Calculated properties

* ZrPtGe2 (P4/nmm), at 2 GPa: GGA-PBEsol volume per atom 16.7 A^3/atom
* AgGa5S7Se (R3m): PET-OMat-S (machine-learned potential) formation energy per atom -0.49 eV per atom
* SbSi (R3m): HSE06+D3(BJ) theoretical bandgap 0.00 eV
* O6ScSn2Ta (Fm-3m): HSE theoretical bandgap 2.77 eV
* CdHg2MgSe4 (P-1), -1.2% (010) biaxial strain: r²SCAN distance from Hg to its farthest first-shell neighbor 2.501 Å, out-of-plane strain normal to (010) 0.931 %
* C6H8N2O2 (P21/c), under 2 GPa pressure: rVV10 (remark: without LO-TO splitting) maximum zone-center phonon frequency (no LO-TO splitting) 3107 1/cm
* I2Sr2Te (P-3m1): r2SCAN+rVV10 theoretical minimum direct band gap 3.584 eV
* YCo2NiGa4 (R-3m): r²SCAN bulk modulus 123 GPa
* C20H10N4S2 (P-1), under 1 GPa pressure: r2SCAN+D3(BJ) (remark: without LO-TO splitting) maximum zone-center phonon frequency (no LO-TO splitting) 3268 1/cm
* BrI3La2O4Sb2 (I4mm): GW (G₀W₀@HSE06) theoretical bandgap 2.37 eV
* AlCr2Ru3 (P4/mmm): SevenNet-0 (machine-learned potential) volume per atom 13.3 A^3/atom
* Nb5Te4 (I4/m), +3% uniaxial strain along [001]: PET-OMat-S (machine-learned potential) total energy per atom referenced to zero strain 2.556 meV atom⁻¹, uniaxial tensile stress (negative in compression) 1.187 GPa